SrCa₂CuZn₂Si₃ in #63 by DFT-LDA -> shear modulus 45 GPa, modulus of elasticity in tension 111 GPa
Ca(HSO₄)₂ in #2, (1-11)-oriented surface by r2SCAN+rVV10 (remark: perhaps lowered by a distortion) -> surface formation energy 0.30 J/m²